Calculated properties

With DFT-r2SCAN, we obtain for Na₆OPo₂ (P3̄m1) (remark: without LO-TO splitting) a highest Γ-point phonon frequency of 365 1/cm.

Calculations on Pt₅Li (C2/m) with DFT-r2SCAN yield an avg. NN distance at the Li site (12 neighbors) of 2.727 Å.